Simulation summary

Zn3AuSr4 (space group Pmm2), platinum substituting for gold, 1 out of 4 by OFR2 => density of states within about 0.4 eV of the Fermi level 0.767 states/eV per atom
Y4ZnN3 (space group P63/mmc), neutral N interstitial, 48-atom cell by r2SCAN => largest shift of a host atom 0.161 Å
CdZn2S3 (space group R3m), Ga substituting for Zn (site 1 of 2), 1 in 8 by PET-OMat-S (machine-learned potential) => substitution energy 1.03 eV
Sn3Zr2S5Se5 (space group Cm), freestanding sheet, 1 ML by r2SCAN => computed smallest direct gap 1.027 eV
AgBO2 (space group I-42d), hydrogen substituting for oxygen, 1 out of 16 by HSE06 => computed widest gap near the Fermi level 2.478 eV, computed gap between filled and empty levels 0.000 eV
HgCa2Br6 (space group C2/m), neutral bromine self-interstitial, 27-atom host supercell, chemical potentials taken from the elemental phases by SOGGA (remark: doubtful: it includes the strain energy of another functional's geometry) => formation energy 0.72 eV
Sb3AsS6, tellurium substituting for sulfur (site 4 of 6) in a sheet, 1 out of 18 by PBEsol => substitution energy 0.59 eV
ordered InP0.5As0.5 (space group P4/mmm), germanium substituting for arsenic, 1 out of 8 by PBEsol => substitution energy 0.56 eV
BiAlSe (space group P21/m), freestanding sheet, 2 ML by rVV10 => electron affinity 3.81 eV
Zn2HgCdSe4 (space group Pmm2), indium substituting for mercury, 1 out of 4 by PBEsol => substitution energy 0.08 eV
cubic Ti2C, barium substituting for titanium, Ba doping level: 3.12% by HSE06 => density of states within about 0.4 eV of the Fermi level 0.331 states/eV per atom
GaBr2, (001) film, about 10 Å thick by rev-vdW-DF2 => lattice constant a 7.444 Å, lattice constant b 9.819 Å, mean distance to the nearest neighbour 2.476 Å, height between the outermost atoms 9.131 Å
Cu4Pd7Ti (space group P-3m1) by PBEsol => density of states within about 0.4 eV of the Fermi level 0.669 states/eV per atom, elastic constant C11 282.8 GPa, elastic constant C12 157.1 GPa, elastic constant C13 115.7 GPa, elastic constant C33 327.9 GPa, elastic constant C44 24.88 GPa
AuZnRbTe2 (space group Cmme) by mBJ => hole mass (harmonic mean over directions) 0.683 m_e
CrB-type NiB, oxygen substituting for boron, 1 out of 12 by r2SCAN+rVV10 => substitution energy 0.87 eV
In3Pd2RuMg3 (space group P-62m) by SOGGA => density of states within about 0.4 eV of the Fermi level 0.456 states/eV per atom